{"formula": "orthorhombic Ti3CN2", "sg": "Cmcm, No. 63", "case": "(010) slab, film thickness 12.7 Å", "xc": "r²SCAN", "density of states within about 0.2 eV of the Fermi level [states/eV per atom]": 0.358}
{"formula": "tetragonal CsTl2NbTe4", "sg": "I-42m, No. 121", "case": "(100) slab, film thickness 12.3 Å", "xc": "MACE-MPA-0 (machine-learned potential)", "surface energy [J/m²]": 0.1}
{"formula": "HfAuN", "sg": "I4/mmm", "case": "(100) surface, 3.9 Å film", "xc": "optB88-vdW", "ionization potential [eV]": 4.9}
{"formula": "NaScGe2O6 pyroxene", "case": "(001) slab, film thickness 5.3 Å", "xc": "r2SCAN+D3(BJ)-ATM", "surface energy [J/m²]": 1.4}
{"formula": "monoclinic MoVSe2Te2", "sg": "Pm, No. 6", "case": "two-dimensional structure, 1L nanosheet", "xc": "r2SCAN+rVV10", "remark": "doubtful", "work function [eV]": 5.7}
{"formula": "tetragonal YScIn2N4", "sg": "I-4m2, No. 119", "case": "(100) slab, film thickness 11.8 Å", "xc": "vdW-DF3-opt1", "electron affinity [eV]": 3.3}
{"formula": "orthorhombic VRuPtNi", "sg": "Pmmm, No. 47", "case": "Nb-on-vanadium substitution, 1 in every 8 substituted", "xc": "r2SCAN+SOC", "density of states within about 0.4 eV of the Fermi level [states/eV per atom]": 0.870}
{"formula": "orthorhombic Sr2Au5Al5", "sg": "Pmmm, No. 47", "case": "Cu-on-Au substitution (next to 6 Al), 1 in every 10 substituted", "xc": "HSE06", "substitution energy [eV]": 0.7}
{"formula": "MgSi2O5", "sg": "Cmcm", "xc": "rigid-ion Morse (force field)", "remark": "doubtful: it relaxed to a cell whose proportions differ from the given one's by over 8%", "shear modulus (Hill average) [GPa]": 71.78, "Young's modulus (Hill average) [GPa]": 185.9, "Poisson's ratio (Hill average)": 0.295, "longitudinal speed of sound in a polycrystal [km/s]": 8.639, "transverse speed of sound in a polycrystal [km/s]": 4.657, "elastic Debye temperature [K]": 716.9}
{"formula": "monoclinic WOBr2I2", "sg": "C2/m, No. 12", "case": "Te-on-Br substitution, 1 in every 10 substituted", "xc": "rVV10", "density of states within about 0.4 eV of the Fermi level [states/eV per atom]": 0.373}
{"formula": "tetragonal Pt4Ni4Ga", "sg": "I4/mmm, No. 139", "case": "(110) slab, film thickness 11.1 Å", "xc": "GAM", "density of states within about 0.2 eV of the Fermi level [states/eV per atom]": 1.212, "spin polarisation near the Fermi level [%]": -60.54, "largest spin moment on one atom [μB]": 0.697}
{"formula": "WSTe", "case": "neutral S on the W site (6-fold site) in a sheet, supercell of 36 atoms", "xc": "r²SCAN", "electron affinity [eV]": 4.3}